DFT results

Ca<sub>2</sub>AlO<sub>3</sub>Br (P4/nmm), wavelength: 150, thickness: 2000, diameter: 50, bias: 3, gap: HSE06, bands: semilocal by AMSET (on r2SCAN's bands) → electron mobility (μ<sub>e</sub>) in the PD 13.2 cm2/V·s, mobility μ<sub>p</sub> of holes in the photodiode material 10.1 cm2/V·s
Sr3Ga2N4 (Pnna) by AMSET (on r2SCAN's bands) → electron mobility (μ<sub>e</sub>) in the PD 69.6 cm2/V·s, mobility μ<sub>p</sub> of holes in the photodiode material 1.4 cm2/V·s
ordered Sr<sub>0.8</sub>Ca<sub>0.2</sub>O (I4/m), wavelength: 266, thickness: 2000, diameter: 50, bias: 3, gap: HSE06, bands: semilocal by AMSET (on r2SCAN's bands) → electron mobility (μ<sub>e</sub>) in the PD 37.7 cm2/V·s, mobility μ<sub>p</sub> of holes in the photodiode material 6.0 cm2/V·s
defect chalcopyrite HgIn2Te4 (I-4), wavelength: 670, thickness: 2500, diameter: 30, bias: 5, gap: HSE06, bands: semilocal, hole mobility: 15, shift: 0.8 by AMSET (on r2SCAN's bands) (remark: with an input set by hand) → electron mobility (μ<sub>e</sub>) in the PD 588.5 cm2/V·s
PbSn<sub>3</sub>Se<sub>4</sub> (Pm) by AMSET (on HSE06's bands) → electron mobility (μ<sub>e</sub>) in the PD 204.5 cm2/V·s, mobility μ<sub>p</sub> of holes in the photodiode material 36.5 cm2/V·s
SrBiO<sub>3</sub> (P2<sub>1</sub>/c) by AMSET (on r2SCAN's bands) → electron mobility (μ<sub>e</sub>) in the PD 70.5 cm2/V·s, mobility μ<sub>p</sub> of holes in the photodiode material 17.6 cm2/V·s
Ge<sub>2</sub>MoO<sub>5</sub> (P2<sub>1</sub>/c), wavelength: 248, thickness: 2000, diameter: 50, bias: 3, gap: HSE06, bands: semilocal by AMSET (on r2SCAN's bands) → electron mobility (μ<sub>e</sub>) in the PD 2.6 cm2/V·s, mobility μ<sub>p</sub> of holes in the photodiode material 2.3 cm2/V·s
TlIn<sub>3</sub>S<sub>5</sub> (C2/m) by AMSET (on r2SCAN's bands) → electron mobility (μ<sub>e</sub>) in the PD 11.0 cm2/V·s, mobility μ<sub>p</sub> of holes in the photodiode material 4.6 cm2/V·s
BaSrMgTeO<sub>6</sub> (F-43m) by AMSET (on r2SCAN's bands) → electron mobility (μ<sub>e</sub>) in the PD 47.0 cm2/V·s, mobility μ<sub>p</sub> of holes in the photodiode material 3.4 cm2/V·s
Ag<sub>3</sub>SbS<sub>4</sub> (Pmn2<sub>1</sub>) by AMSET (on HSE06's bands) → electron mobility (μ<sub>e</sub>) in the PD 294.9 cm2/V·s, mobility μ<sub>p</sub> of holes in the photodiode material 27.2 cm2/V·s
TlBiP<sub>2</sub>Se<sub>6</sub> (P2<sub>1</sub>/c) by AMSET (on r2SCAN's bands) → electron mobility (μ<sub>e</sub>) in the PD 1.8 cm2/V·s, mobility μ<sub>p</sub> of holes in the photodiode material 1.3 cm2/V·s
Mg<sub>3</sub>SeS<sub>2</sub> (P-3m1), wavelength: 213, thickness: 1200, diameter: 40, bias: 3, gap: HSE06, bands: semilocal by AMSET (on r2SCAN's bands) → electron mobility (μ<sub>e</sub>) in the PD 86.1 cm2/V·s, mobility μ<sub>p</sub> of holes in the photodiode material 24.3 cm2/V·s